With r²SCAN+rVV10 with PBEsol's Born charges and ε∞, we obtain for rutile TiO2 ((110) film at -3% biaxial strain, space group Imma, the ideal rutile cell's axes a ≤ b, single domain at 0 K and fixed strain) (remark: this method missed its lab check; functionals give different space groups; undoped rutile TiO2 comes out much too soft) a smallest eigenvalue of the static dielectric tensor of 43.5, an intermediate principal static relative permittivity of 76.0 and an ε_static (largest eigenvalue) of 101.
With r²SCAN+rVV10 with PBEsol's Born charges and ε∞, we obtain for the layered Ruddlesden-Popper perovskite Sr3Ti2O7 (single-domain I4/mmm phase at 0 K, (001) thin film with +0.5% in-plane biaxial strain, axes as in the undistorted RP cell, a ≤ b, strain held fixed) (remark: this method missed its lab check) a smallest eigenvalue of the static dielectric tensor of 26.8, an intermediate principal static relative permittivity of 230 and an ε_static (largest eigenvalue) of 237.
With r²SCAN+rVV10 with PBEsol's Born charges and ε∞, we obtain for a rutile TiO2 supercell (8 formula units) with 2 Al substituting for Ti and 2 Cl for O (energetically preferred among the configurations studied, no residual stress, space group No. 8 (Cm), a ≤ b (ideal rutile host axes), monodomain at 0 K with strain held fixed) (remark: this method missed its lab check; the cell is polar, so this may be a frozen ferroelectric's response; undoped rutile TiO2 comes out much too soft) a smallest eigenvalue of the static dielectric tensor of 18.5, an intermediate principal static relative permittivity of 33.2 and an ε_static (largest eigenvalue) of 42.9.
With LDA, we obtain for rock-salt MgO with 4 Be for Mg in 16 formula units (one quasi-random cell, (111) film at +2% biaxial strain, space group P1, pseudocubic axes a ≤ b ≤ c, single domain at 0 K and fixed strain) (remark: the same calculation in r2SCAN+rVV10 missed its lab check; for one orientation of the dopants; r2SCAN+rVV10 misses the rise in permittivity seen in real (Be,Mg)O films) a smallest eigenvalue of the static dielectric tensor of 9.24, an intermediate principal static relative permittivity of 9.62 and an ε_static (largest eigenvalue) of 11.7.
Calculations on perovskite BaZrO3 ((111) film at +2% biaxial strain, space group R-3c, pseudocubic axes a ≤ b ≤ c, single domain at 0 K and fixed strain) with GGA-PBEsol (remark: not checked against measurements) yield a smallest eigenvalue of the static dielectric tensor of 62.4, an intermediate principal static relative permittivity of 76.4 and an ε_static (largest eigenvalue) of 76.4.
Calculations on Ruddlesden-Popper Sr4Ti3O10 with 1 Zr for Ti in 2 formula units (stress-free, space group C2/m, the ideal Ruddlesden-Popper cell's axes a ≤ b, single domain at 0 K and fixed strain) with r²SCAN+rVV10 with PBEsol's Born charges and ε∞ (remark: this method missed its lab check) yield a smallest eigenvalue of the static dielectric tensor of 46.3, an intermediate principal static relative permittivity of 176 and an ε_static (largest eigenvalue) of 179.
Calculations on rutile TiO2 with 1 Al for Ti and 1 interstitial H in 8 formula units (lowest arrangement found, (101) film clamped to the lattice of SnO2, space group P1, the ideal rutile cell's axes, single domain at 0 K and fixed strain) with GGA-PBEsol (remark: the same calculation in r2SCAN+rVV10 missed its lab check; for one orientation of the dopants; the cell is polar, so this may be a frozen ferroelectric's response; undoped rutile TiO2 comes out much too soft) yield a smallest eigenvalue of the static dielectric tensor of 29.7, an intermediate principal static relative permittivity of 76.1 and an ε_static (largest eigenvalue) of 164.
With LDA, we obtain for rutile TiO2 with 2 Ga for Ti and 2 interstitial Li in 8 formula units (lowest arrangement found, stress-free, space group C2, the ideal rutile cell's axes a ≤ b, single domain at 0 K and fixed strain) (remark: the same calculation in r2SCAN+rVV10 missed its lab check; functionals give different forms of the rutile cell; undoped rutile TiO2 comes out much too soft) a smallest eigenvalue of the static dielectric tensor of 37.2, an intermediate principal static relative permittivity of 41.6 and an ε_static (largest eigenvalue) of 68.3.
With GGA-PBEsol, we obtain for rutile TiO2 with 2 La for Ti and 2 interstitial Li in 8 formula units (lowest arrangement found, stress-free, space group Ima2, the ideal rutile cell's axes a ≤ b, single domain at 0 K and fixed strain) (remark: the same calculation in r2SCAN+rVV10 missed its lab check; undoped rutile TiO2 comes out much too soft) a smallest eigenvalue of the static dielectric tensor of 21.6, an intermediate principal static relative permittivity of 27.0 and an ε_static (largest eigenvalue) of 40.9.
Calculations on perovskite-phase SrTiO3 with La occupying 1 of the Sr sites and N occupying 1 of the O sites in 8 formula units (most stable configuration found, fully relaxed, C2 symmetry, pseudocubic a ≤ b ≤ c, clamped single-domain values at 0 K) with LDA (remark: the same calculation in r2SCAN+rVV10 missed its lab check; functionals disagree on whether it's polar; the cell is polar, so this may be a frozen ferroelectric's response; omits the quantum motion that keeps real SrTiO3 non-polar) yield a smallest eigenvalue of the static dielectric tensor of 216, an intermediate principal static relative permittivity of 242 and an ε_static (largest eigenvalue) of 432.
With LDA, we obtain for perovskite-phase SrTiO3 with Sc occupying 1 of the Ti sites and F occupying 1 of the O sites in 8 formula units (clamped single-domain crystal at 0 K, lowest-energy atomic arrangement found, optimized at zero stress, space group Cm, referred to pseudocubic axes a ≤ b ≤ c) (remark: the same calculation in r2SCAN+rVV10 missed its lab check; a very soft mode makes the permittivity uncertain along one axis; the cell is polar, so this may be a frozen ferroelectric's response; omits the quantum motion that keeps real SrTiO3 non-polar) a smallest eigenvalue of the static dielectric tensor of 161, an intermediate principal static relative permittivity of 215 and an ε_static (largest eigenvalue) of 495.
With GGA-PBEsol, we obtain for perovskite-type CaTiO3 with 2 Nb on the Ti sublattice and 1 vacancy on the Ca sublattice per 8 formula units (most stable configuration found, fully relaxed, P1 symmetry, pseudocubic a ≤ b ≤ c, clamped single-domain values at 0 K) (remark: the same calculation in r2SCAN+rVV10 missed its lab check; the cell is polar, so this may be a frozen ferroelectric's response; r2SCAN+rVV10 overestimates undoped CaTiO3's permittivity) a smallest eigenvalue of the static dielectric tensor of 73.9, an intermediate principal static relative permittivity of 104 and an ε_static (largest eigenvalue) of 145.